Calculations on Mg substituting for Lu in La2YLuO6 (P21/c) (1 in 4) with DD-PBE0 (remark: doubtful: the k-mesh, or the interpolation on it, may be too coarse) yield a calculated widest band gap in the vicinity of the Fermi level of 6.087 eV and a calculated E_gap (HOMO-LUMO) of 0.296 eV.
Calculations on iron trigallide (FeGa3) (No. 136) with r2SCANh yield a calculated widest band gap in the vicinity of the Fermi level of 1.095 eV and a calculated E_gap (HOMO-LUMO) of 1.095 eV.
With PBEsol, we obtain for a neutral titanium vacancy (site 1 of 3) in Ti3GeO8 (No. 3) (24 atoms per supercell) (remark: doubtful) a calculated widest band gap in the vicinity of the Fermi level of 2.287 eV.
Calculations on a zirconium dopant on a tin site in chalcopyrite zinc tin diarsenide (1 out of 8) with PBE0 yield a calculated widest band gap in the vicinity of the Fermi level of 1.613 eV and a calculated E_gap (HOMO-LUMO) of 1.613 eV. Experimentally, undoped ZnSnAs2 (I-42d) has a band gap of 0.67 eV.
Calculations on CsHPtF6 (No. 5) with HSE06 yield a calculated widest band gap in the vicinity of the Fermi level of 4.598 eV and a calculated E_gap (HOMO-LUMO) of 4.598 eV.
With HSE06+D3(BJ), we obtain for a chlorine dopant on a selenium site (site 1 of 2) in CuSe2Br (No. 14) (1 out of 16) (remark: doubtful) a calculated widest band gap in the vicinity of the Fermi level of 0.900 eV.
Calculations on a neutral Hf vacancy in HfSe5 (Cmcm) (36-atom cell) with LDA yield a calculated widest band gap in the vicinity of the Fermi level of 0.290 eV and a calculated E_gap (HOMO-LUMO) of 0.000 eV.
Calculations on a neutral indium vacancy in InGaAl4Sb6 (indium gallium aluminum antimonide) (No. 6) (48 atoms per supercell) with HSE06 yield a calculated widest band gap in the vicinity of the Fermi level of 0.798 eV, a M_tot per cell of 1 μ_B and a largest on-site spin moment of 0.208 μ_B.